Computed values

PBE predicts that VV (q = 0) with three side-site C atoms in zinc-blende SiC under applied strain components of +0.8%, +0.8% and 0% has a zero-phonon transition energy of 1.106 eV, a Huang-Rhys (HR) factor S of 0.861 and a Stark-effect dipole Δpz of -5.17 D.
ΔSCF with r2SCAN (spin-purified singlet) predicts that hBN with substitutional C at the B(0,0), B(1,0), B(1,1), B(2,1), N(-1,0), N(0,-1), N(0,0) and N(1,1) sites under (+1, 0)% strain has a zero-phonon transition energy of 1.254 eV.
ΔSCF r2SCAN gives the NV⁻ center in 3C-SiC with three Ge cap atoms under (−2, −2, +1.5)% strain a zero-phonon transition energy of 1.151 eV.